{"compound": "tetragonal GdNi4Ga4Al4", "space_group": "No. 139", "method": "PBE+U", "ΔH_f [eV atom⁻¹]": -0.49}